First-principles data

Compound; System; Method; Remark; Result
interstitial O in amorphous InGaZnO4 (cooled at 3 K/ps); at a site where it rests at charge 0 as a peroxide ion, with O bonded to Ga at 1.93 Å, Ga at 1.94 Å, and O bonded to In at 2.25 Å, Zn at 2.38 Å, Fermi level at the conduction band minimum, against ½O2; HSE06 hybrid DFT; "a learned potential made the glass; not checked against measurements, and a related check on crystals missed; one site in one model"; "E_form, charge state 0 1.01 eV; E_form, charge state -2 -0.59 eV"
CH3C(O)2CC(CH2)O adsorbed on Mo(111); -; optB88-vdW//rev-vdW-DF2; the same calculation in rev-vdW-DF2 missed its lab check; formation energy referenced to gas-phase CH₄, H₂O and H₂ 2.23 eV
CHCHCHC adsorbed on Al-terminated RuAl(100); -; rev-vdW-DF2; this method missed its lab check; formation energy w.r.t. CH₄(g) + H₂(g) 5.48 eV
SiClCH3 adsorbed on Si-terminated ZrSi2(021) (axes c < a < b); -; rev-vdW-DF2; this method missed its lab check; formation energy w.r.t. CH₄(g) + SiH₄(g) + HCl(g) + H₂(g) -1.53 eV
Ti(N(CH3)2)2(NH2)Cp adsorbed on N/Ti-terminated TiN(100); -; rev-vdW-DF2; "this method missed its lab check; some starts fell apart, so it may be short-lived"; E_f (vs. Ti(s), CH₄(g), NH₃(g), H₂(g)) 5.28 eV
substitutional N at the O site in a-InGaZnO with In:Ga:Zn = 3:1:1; threefold O site in the pristine host with Ga at 1.83 Å and In at 2.07 and 2.20 Å, E_F = E_C, ½N₂ and ½O₂ as references; HISS; "a learned potential made the glass; not checked against measurements, and a related check on crystals missed; one site in one model"; "E_form, charge state +1 5.79 eV; E_form, charge state -1 4.12 eV"
amorphous indium zinc oxide (In:Zn = 5:1 in atomic ratio) with interstitial chlorine; site where it relaxes to chloride at q = -1, with Cl–In bonds of 2.55 and 2.89 Å, Fermi level at the CBM, referenced to ½Cl₂; r2SCAN meta-GGA; "a learned potential made the glass; not checked against measurements; one site in one model"; E_form, charge state -1 -0.56 eV
Ru(C2H5)Cp(CO) adsorbed on Ru(0001); -; r²SCAN+rVV10//rev-vdW-DF2; "the same calculation in rev-vdW-DF2 missed its lab check; some starts fell apart, so it may be short-lived"; E_f (vs. Ru(s), CH₄(g), H₂O(g), H₂(g)) 7.71 eV
SiBrCl on Si-terminated NbSi₂(10-12); -; rev-vdW-DF2; this method missed its lab check; formation energy w.r.t. HCl(g) + SiH₄(g) + HBr(g) + H₂(g) -2.28 eV
cyclo[CCCH₂CHCHCCHCH]* on Rh(111); -; optB88-vdW//rev-vdW-DF2; the same calculation in rev-vdW-DF2 missed its lab check; formation energy w.r.t. CH₄(g) + H₂(g) 8.01 eV
Cp adsorbed on Al/Rh-terminated RhAl(110); -; optB88-vdW//rev-vdW-DF2; the same calculation in rev-vdW-DF2 missed its lab check; formation energy w.r.t. CH₄(g) + H₂(g) 4.94 eV
CH₃C(CH₃)N on Si-terminated CoSi₂(111); -; rev-vdW-DF2; this method missed its lab check; formation energy referenced to gas-phase CH₄, NH₃ and H₂ 1.82 eV